Simulation summary

Al2TaTi in I4/mmm, no. 139 was studied in DFT-PBEsol, where its D_calc equals 7.35 g/cm³, its decomposition energy (negative if stable) equals 27 meV atom⁻¹ and its Fermi-level density of states equals 0.68 per eV per atom.
Within HSE06+D3, Bi4CuDy2Mg2Ni in R3m, no. 160 is found to have a D_calc of 9.44 g/cm³ and a decomposition energy (negative if stable) of 34 meV atom⁻¹.
RbZn3GaS5 in P2221 was studied in DFT-r2SCAN, where its D_calc equals 3.93 g/cm³, its decomposition energy (negative if stable) equals 52 meV atom⁻¹ and its cohesion energy equals 3.31 eV/atom.
Within DFT-r2SCAN, Al13Cu2Ge2Ni12 in P4/m, no. 83 is found to have a D_calc of 6.23 g/cm³, a decomposition energy (negative if stable) of 60 meV atom⁻¹, a cohesion energy of 4.59 eV/atom and a Fermi-level density of states of 0.29 per eV per atom.
Ga3Hf5 in P63/mcm, no. 193 was studied in DFT-r2SCAN, where its D_calc equals 11.78 g/cm³, its decomposition energy (negative if stable) equals -14 meV atom⁻¹, its cohesion energy equals 5.60 eV/atom and its Fermi-level density of states equals 0.68 per eV per atom.
OPdTeTh in P4/nmm, no. 129 was studied in DFT-HSE06, where its D_calc equals 10.51 g/cm³ and its decomposition energy (negative if stable) equals 42 meV atom⁻¹.
Within DFT-r2SCAN, Y8HfN11 in Cmm2 is found to have a D_calc of 5.99 g/cm³, a cohesion energy of 6.29 eV/atom and a Fermi-level density of states of 0.095 per eV per atom.
Co4Sn7Ge in Amm2 was studied in DFT-r2SCAN, where its D_calc equals 8.95 g/cm³, its decomposition energy (negative if stable) equals 144 meV atom⁻¹, its cohesion energy equals 3.67 eV/atom and its Fermi-level density of states equals 0.31 per eV per atom.
Within DFT-r2SCAN, GaTeY in P-3m1, no. 164 is found to have a D_calc of 5.36 g/cm³, a decomposition energy (negative if stable) of 191 meV atom⁻¹, a cohesion energy of 4.09 eV/atom and a Fermi-level density of states of 0.20 per eV per atom.
Within DFT-r2SCAN, HfN3Ti2 in C2/m, no. 12 is found to have a D_calc of 8.53 g/cm³, a decomposition energy (negative if stable) of 33 meV atom⁻¹, a cohesion energy of 6.92 eV/atom and a Fermi-level density of states of 0.40 per eV per atom.
Within DFT-r2SCAN, Ni4Si in I4/m, no. 87 is found to have a D_calc of 8.37 g/cm³, a decomposition energy (negative if stable) of 57 meV atom⁻¹, a cohesion energy of 4.95 eV/atom and a Fermi-level density of states of 0.88 per eV per atom.
Within r²SCAN+rVV10, ordered CdSb0.125As1.875 in C2, no. 5 (spin-unpolarized) is found to have a D_calc of 5.87 g/cm³ and a cohesion energy of 2.59 eV/atom.
NbPdSeTa6 in P4/nmm, no. 129 was studied in rev-vdW-DF2, where its D_calc equals 14.08 g/cm³, its decomposition energy (negative if stable) equals 3 meV atom⁻¹ and its Fermi-level density of states equals 0.77 per eV per atom.
N4Th2Zr in Pbam, no. 55 was studied in DFT-r2SCAN, where its D_calc equals 9.52 g/cm³, its decomposition energy (negative if stable) equals 58 meV atom⁻¹ and its cohesion energy equals 7.03 eV/atom.
Hf2Ti2C3 in C2/m was studied in DFT-r2SCAN, where its D_calc equals 9.03 g/cm³, its decomposition energy (negative if stable) equals 65 meV atom⁻¹, its cohesion energy equals 7.33 eV/atom and its Fermi-level density of states equals 0.33 per eV per atom.
Li2PuGe2 in I4/mmm was studied in DFT-r2SCAN, where its D_calc equals 6.97 g/cm³, its decomposition energy (negative if stable) equals 17 meV atom⁻¹, its cohesion energy equals 3.35 eV/atom and its Fermi-level density of states equals 0.70 per eV per atom.
Within DFT-r2SCAN, Ni8TeZn6 in P4/mmm, no. 123 is found to have a D_calc of 8.79 g/cm³, a decomposition energy (negative if stable) of 74 meV atom⁻¹, a cohesion energy of 3.39 eV/atom and a Fermi-level density of states of 0.41 per eV per atom.
ordered TaTe0.25S1.75 in P63mc, no. 186 was studied in r²SCAN+rVV10, where its D_calc equals 7.15 g/cm³, its decomposition energy (negative if stable) equals 50 meV atom⁻¹, its cohesion energy equals 5.88 eV/atom and its Fermi-level density of states equals 0.22 per eV per atom.
B3In4Pd20 in P-3m1, no. 164 was studied in DFT-r2SCAN, where its D_calc equals 10.85 g/cm³, its decomposition energy (negative if stable) equals 6 meV atom⁻¹, its cohesion energy equals 4.49 eV/atom and its Fermi-level density of states equals 0.35 per eV per atom.
Al3CuSr in I4mm, no. 107 was studied in DFT-r2SCAN, where its D_calc equals 3.81 g/cm³, its decomposition energy (negative if stable) equals 21 meV atom⁻¹, its cohesion energy equals 3.59 eV/atom and its Fermi-level density of states equals 0.34 per eV per atom.
CsRh8Sb5 in P4/mmm, no. 123 was studied in DFT-r2SCAN, where its D_calc equals 8.61 g/cm³, its decomposition energy (negative if stable) equals 26 meV atom⁻¹, its cohesion energy equals 4.49 eV/atom and its Fermi-level density of states equals 0.42 per eV per atom.
AlNaSe2 in I4/mcm, no. 140 was studied in DFT-r2SCAN, where its D_calc equals 3.73 g/cm³ and its cohesion energy equals 3.64 eV/atom.
KO8Ti5 in Cm, no. 8 was studied in DFT-r2SCAN, where its D_calc equals 3.94 g/cm³, its decomposition energy (negative if stable) equals 59 meV atom⁻¹, its cohesion energy equals 6.35 eV/atom and its Fermi-level density of states equals 0.26 per eV per atom.
Within DFT-r2SCAN, N5Sc3Ti3 in C2/m, no. 12 is found to have a D_calc of 4.64 g/cm³, a decomposition energy (negative if stable) of 30 meV atom⁻¹, a cohesion energy of 6.47 eV/atom and a Fermi-level density of states of 0.32 per eV per atom.
Within DFT-r2SCAN, MgO6Y2Zr in P21/c, no. 14 is found to have a D_calc of 5.30 g/cm³, a decomposition energy (negative if stable) of 51 meV atom⁻¹ and a cohesion energy of 6.89 eV/atom.
Within DFT-r2SCAN, AlSbO4 in P2/c is found to have a D_calc of 5.89 g/cm³, a decomposition energy (negative if stable) of 11 meV atom⁻¹ and a cohesion energy of 5.22 eV/atom.
Within DFT-r2SCAN, MgWO4·H2O in C2/c, no. 15 is found to have a D_calc of 4.44 g/cm³, a decomposition energy (negative if stable) of 34 meV atom⁻¹ and a cohesion energy of 5.26 eV/atom.
Within r²SCAN+rVV10, cubic yttrium sesquioxide is found to have a D_calc of 5.06 g/cm³, a decomposition energy (negative if stable) of -544 meV atom⁻¹ and a cohesion energy of 7.37 eV/atom. Experiment gives it a density of 5.03 g/cm³ (cubic, X-ray density) and a cohesive energy of 7.257 eV per atom (heats of formation).
Within r²SCAN+rVV10, LaO6RaTi2 in Pm-3m, no. 221 is found to have a D_calc of 7.33 g/cm³, a cohesion energy of 6.79 eV/atom and a Fermi-level density of states of 0.281 per eV per atom.
Ba5P3 in R-3m, no. 166 was studied in r²SCAN+rVV10, where its D_calc equals 3.59 g/cm³, its decomposition energy (negative if stable) equals 158 meV atom⁻¹, its cohesion energy equals 3.75 eV/atom and its Fermi-level density of states equals 0.52 per eV per atom.
Within DFT-r2SCAN, C4Pt2Ti3W2 in R-3m, no. 166 is found to have a D_calc of 12.28 g/cm³, a decomposition energy (negative if stable) of 68 meV atom⁻¹, a cohesion energy of 7.17 eV/atom and a Fermi-level density of states of 0.35 per eV per atom.
Within r²SCAN+rVV10, O8TlV3 in P2/c, no. 13 is found to have a D_calc of 4.41 g/cm³, a decomposition energy (negative if stable) of 69 meV atom⁻¹ and a cohesion energy of 5.63 eV/atom.